Simulation summary

Within RPBE//r²SCAN+rVV10, the reaction Ba(CH3)* + F* + Al(CH3)3(g) → Ba(CH3)2* + AlF(CH3)2(g) at a top Ba atom (originally bonded to 7 F) on BaF2(111) (1.48 nm² cell) (remark: not checked against measurements) is found to have an energy change on ligand uptake of 1.17 eV.
Within rev-vdW-DF2//r²SCAN+rVV10, the reaction Mg(PF3)* + PF3(g) → Mg(PF3)2* at a top Mg atom (originally bonded to 5 Cl) on MgCl2(10-14) (1.56 nm² cell) (remark: not checked against measurements; a state may be metastable) is found to have an energy change on ligand uptake of 0.57 eV.
The reaction Hf* + F* + HCOOH(g) → Hf(HCOO)* + HF(g) at a top Hf atom (originally bonded to 6 F) on amorphous form of HfOF2 (surface area of 1.39 nm² per cell) was studied in ωB97M-V//r²SCAN+rVV10 (remark: not checked against measurements; one site of one small amorphous model), where its energy change on ligand uptake equals -0.39 eV.
Within rev-vdW-DF2//r²SCAN+rVV10, the reaction Zr(OiPr)3* + F* + iPrOH(g) → Zr(OiPr)4* + HF(g) at a top Zr atom (originally bonded to 6 F; already out on the surface, 6.4 Å from its lattice site) on fluorinated (-111) surface of monoclinic ZrO2 with 18.0 F atoms per nm² (surface: rebuilt, cell area: 1.33 nm²) (remark: not checked against measurements; includes a rearrangement of the surface; the surface has many rebuilt forms, and lower ones may exist; the surface is metastable, as it has a lower form) is found to have an energy change on ligand uptake of 0.20 eV.
Within RPBE//r²SCAN+rVV10, the reaction Al* + F* + SiI4(g) → AlI* + SiFI3(g) at a top Al atom (originally bonded to 6 F) on sixfold-coordinated site on the α-AlF3 (01-12) surface (surface area of 1.92 nm² per cell) (remark: not checked against measurements) is found to have an energy change on ligand uptake of 0.17 eV.
The reaction Hf(OCH3)3* + F* + CH3OH(g) → Hf(OCH3)4* + HF(g) at a top Hf atom (originally bonded to 6 F) on HfF4(-111) (surface area of 1.78 nm² per cell) was studied in RPBE//r²SCAN+rVV10 (remark: not checked against measurements; a state may be metastable), where its energy change on ligand uptake equals 0.93 eV.
Within ωB97M-V//r²SCAN+rVV10, the reaction GaI* + Cl* + HI(g) → GaI2* + HCl(g) at a top Ga atom (originally bonded to 3 N and 2 Cl) on GaN(0001), with three Cl for every four top Ga atoms (1.05 nm² cell) (remark: not checked against measurements; a state may be metastable; the polar slab has an unscreened field) is found to have an energy change on ligand uptake of 3.45 eV.
The reaction Hf(CF3COO)* + Cl* + CF3COOH(g) → Hf(CF3COO)2* + HCl(g) at a top Hf atom (originally bonded to 4 O and 3 Cl) on chlorinated monoclinic HfO2(-111), with 9.2 Cl per nm² (1.31 nm² cell) was studied in rev-vdW-DF2//r²SCAN+rVV10 (remark: not checked against measurements; includes the strain of a crowded layer; may include a rearrangement of the surface), where its energy change on ligand uptake equals -0.51 eV.